Calculated properties

Al2In2N3P [#8] by r²SCAN → smallest first-neighbour distance of phosphorus 2.268 Å, maximum first-shell P–neighbour separation r_max 2.406 Å